First-principles data

rev-vdW-DF2 run on Ag_Ni defect 1.7 Å beneath the Ni/Si-terminated (111) surface of NiSi, axis convention b < a < c (remark: metastable, as the impurity lies lower away from the site) finished: vertical position of Ag above the clean surface's outermost atoms = -1.57 angstrom, displacement Δr of Ag from its nominal lattice site = 0.14 angstrom, r(Ag–nearest Si) = 2.43 angstrom, r(Ag–nearest Ni) = 2.66 angstrom, Bader net atomic charge Q(Ag) = -0.46 e, maximum host-atom displacement = 0.37 angstrom
harmonic transition-state theory on RPBE//rev-vdW-DF2 run on WOF* → WF* + O* on W(110) finished: log10 of the forward rate constant in s⁻¹ at 200 °C = 3.4, log10 of the forward rate constant in s⁻¹ at 300 °C = 5.1, log10 of the forward rate constant in s⁻¹ at 400 °C = 6.3, log10 of the backward rate constant in site⁻¹ s⁻¹ at 300 °C and unit coverages = 4.3